DFT results

| Formula | Space group | System | Theory | Remark | Result |
|---|---|---|---|---|---|
| AgAlInLiO₄ | P2₁/m, No. 11 | - | r2SCAN | - | theoretical minimum direct energy gap 2.11 eV |
| CuGaO₈RbSb₂ | Pm, No. 6 | - | r2SCAN | - | volume 12.7 Å^3/atom |
| C₅Ru₂Ti₆ | R-3m, No. 166 | - | r2SCAN | - | shear modulus 133 GPa; Young's modulus E 337 GPa |
| BaN₂Sn | Cmce, No. 64 | - | r2SCAN+rVV10 | - | formation energy -0.46 eV/atom |
| GaRbSe₂ | C2/c, No. 15 | (110) slab | r2SCAN+rVV10 | - | surface energy per unit area 0.19 J/m^2 |
| TlGa9(OH)10F20 | P-1 | - | HSE06 | - | theoretical electronic band gap Eg with SOC included 4.97 eV |
| BLa₂N₃ | P2₁/c, No. 14 | - | HSE06 | - | theoretical energy gap 2.17 eV |
| BNi₄Tb | P6/mmm, No. 191 | carbon at an interstitial site (Cᵢ) | r2SCAN | 4f moments left out | C–host binding energy for a single guest atom -1.16 eV; excess volume of the cell with one added C atom over the pristine cell 9.0 Å^3; change in total cell magnetisation on addition of one carbon atom 0.00 μB |
| CaF₅InORb₂ | I4mm, No. 107 | - | r2SCAN | - | shear modulus 35 GPa; Young's modulus E 88 GPa |
| Mg₄O₃₂PbSn₃Te₂Zn₁₄ | C2, No. 5 | - | r2SCAN | - | mass density 6.09 g/cm^3; decomposition energy ΔEd (compound minus competing phases) 17 meV atom⁻¹; E_coh per atom 4.19 eV/atom |
| N₂₄P₇ReZn₁₆ | Cm, No. 8 | - | r2SCANh | - | net spin moment 0.00 μ_B/atom |
| NiP (nickel monophosphide) | Cmcm, No. 63 | (110) slab | r2SCAN | on (110), next to P | r2SCAN energy of H₂ fragments coadsorbed on neighboring sites -0.66 eV |
| AsCuIn₂S₂ | I-4m2, No. 119 | - | r2SCAN | - | formation energy E_f of the most favorable swap defect between two different elements 0.44 eV |
| Au₄Ti₅ | I4/mmm, No. 139 | - | r2SCAN | - | shear modulus 61 GPa; Young's modulus E 160 GPa |
| In5Zr8N11 | R-3m | - | r2SCAN | - | net spin moment 0.00 μ_B/atom |
| Be₃MoN₄ | Pmn2₁, No. 31 | (010) slab | r2SCAN | - | E_vac − E_VBM 6.23 eV |
| Ca2PbSnSi2O10 | P-1 | - | r2SCAN | - | mass density 5.11 g/cm^3; decomposition energy ΔEd (compound minus competing phases) 13 meV atom⁻¹; E_coh per atom 5.54 eV/atom |
| GaGePt₂ | Pmn2₁, No. 31 | (101) slab, slab: large | BEEF-vdW, on RPBE's structures | - | BEEF-vdW oxygen adsorption energy E_ads 0.73 eV; adsorption energy ΔE_ads of CO calculated with the BEEF-vdW functional -0.73 eV; oxygen adsorption energy minus CO adsorption energy calculated with the BEEF-vdW functional 1.46 eV |
| MoSn₃ | P4₂/mnm, No. 136 | - | PBEsol | - | net spin moment 0.00 μ_B/atom |
| 1T-titanium diselenide | - | (0001) slab, slab: large | RPBE | - | energy of adsorption of OOH (GGA-RPBE) 5.18 eV |
| AgLiMg₂O₁₂P₂PdS | C2/c, No. 15 | - | r2SCAN+rVV10 | - | mass density 4.22 g/cm^3; decomposition energy ΔEd (compound minus competing phases) 45 meV atom⁻¹; E_coh per atom 4.97 eV/atom |
| Fe5Co9NiSi5 | Imm2 | (010) surface | r2SCAN | - | r2SCAN E_ads(H₂O, molecular) -0.54 eV |
| Ce₄La₂O₁₁ | P2₁/c, No. 14 | - | HSE06 | - | theoretical minimum direct energy gap 3.69 eV |
| BaFe₂Sb₂Sc₄ | P4/mmm, No. 123 | - | r2SCAN | - | mass density 5.00 g/cm^3; decomposition energy ΔEd (compound minus competing phases) 114 meV atom⁻¹; E_coh per atom 4.20 eV/atom; electronic density of states at the Fermi level N(EF) 0.53 per eV per atom |